Simulation summary

Formula	Symmetry	System	Method	Remark	Result
cesium magnesium molybdenum chloride CsMgMoCl<sub>6</sub>	No. 149	-	r2SCAN+SOC	-	orbital moments (spins along c, Cl) 0.002 μB; orbital moments (spins along [1 −1 0], Cl) 0.002 μB
Sr-Au-Ga compound Sr<sub>2</sub>AuGa<sub>3</sub>	No. 25	-	r2SCAN	-	field gradient Vzz (Au) 38.0 ×10²¹ V/m²; field gradient's asymmetry (Au) 0.56; quadrupole coupling size (Au) 502 MHz; highest NQR line (Au) 264 MHz
Zr<sub>3</sub>O<sub>3</sub>N<sub>2</sub>	No. 8	-	r2SCAN	-	electron polaron mass 2.3 m_e; hole polaron mass 3.2 m_e
Ni-Pt-Ga compound NiPt<sub>8</sub>Ga<sub>2</sub>	No. 12	-	r2SCAN	-	field gradient's asymmetry (Ni) 0.30
Ba<sub>3</sub>(BO<sub>3</sub>)As	No. 194	C<sub>As</sub>	r2SCAN with HSE06 band edges	-	emission width at 300 K (electron capture at charge 0) 0.40 eV
Y<sub>2</sub>O<sub>2</sub>(CN<sub>2</sub>)	No. 194	holes	HSE06+SOC	-	highest power factor over relaxation time (300 K) 17 ×10¹⁰ W/(m K² s); highest power factor over relaxation time (600 K) 36 ×10¹⁰ W/(m K² s); highest power factor over relaxation time (900 K) 48 ×10¹⁰ W/(m K² s)
hafnon (HfSiO<sub>4</sub>)	-	Al<sub>Hf</sub>, growth conditions giving the lowest defect formation energy	r2SCAN with HSE06 band edges	-	formation energy with Fermi level in mid gap 1.28 eV
Al<sub>3</sub>BC	No. 194	-	r2SCAN+SOC	The undoped crystal's own electrons and holes change the coefficient by 10 μV/K or more up to 10¹⁸ per cm³ at 600 K and up to 10¹⁹ at 900 K, and the second set's often at heavier doping and lower temperature too. Those values hang on the gap, and on giving electrons and holes the same relaxation time. r2SCAN usually makes a gap too narrow. HSE06 gives these bands a gap of 0.99 eV	undoped carriers of each sign (300 K) 3.1e+13 per cm³
ZnInAlTeSe<sub>3</sub>	No. 1	-	r2SCAN+rVV10 and r2SCAN	-	hole polaron mass 0.47 m_e
Sr4Ag	Fdd2	-	r2SCAN	-	plasma frequency 2.01 eV; rms Fermi velocity 3.11 ×10⁵ m/s; resistivity times mean free path 42.3 ×10⁻¹⁶ Ω m²; lowest plasma frequency 1.93 eV; highest plasma frequency 2.14 eV; resistivity times mean free path along best axis 41.1 ×10⁻¹⁶ Ω m²
calcium hafnium zirconium oxide Ca<sub>2</sub>HfZrO<sub>6</sub>	No. 14	Al<sub>Hf</sub>, growth conditions giving the lowest defect formation energy	r2SCAN with HSE06 band edges	-	formation energy with Fermi level in mid gap 0.18 eV
Sr8PtSi2O14	C2	Al on Si's site, in the growth that favours it most	r2SCAN with HSE06 band edges	further charges may be stable	formation energy with Fermi level at valence band top (charge 0) 0.27 eV
rubidium plutonium oxide Rb<sub>4</sub>PuO<sub>5</sub>	No. 87	-	r2SCAN	-	electron density of states mass 17 m_e; effective density of conduction states at 300 K 1.8e+21 per cm³; distance to the next conduction band of its spin 0.00 eV; distance to the conduction bottom of the other spin 0.35 eV; hole mass 47 m_e; hole density of states mass 16 m_e
Mn-Pd-Zn compound Mn<sub>2</sub>PdZn<sub>9</sub>	No. 12	-	r2SCAN+SOC	-	magnetic anisotropy constant 0.11 MJ/m³; magnetic anisotropy energy 0.060 meV per magnetic atom
copper nickel selenide Cu<sub>2</sub>NiSe<sub>2</sub>	No. 72	-	r2SCAN+SOC	-	orbital moments (spins along b, Se) -0.002 μB; orbital moments (spins along a, Cu) 0.001 μB; orbital moments (spins along a, Ni) 0.047 μB; orbital moments (spins along a, Se) 0.001 μB
Ba<sub>3</sub>AsS	No. 11	-	r2SCAN+rVV10	-	energy above hull 70 meV/atom; cohesive energy 4.17 eV/atom; states at Fermi level 0.18 per eV per atom; unenhanced Sommerfeld coefficient 2.15 mJ/(mol K²)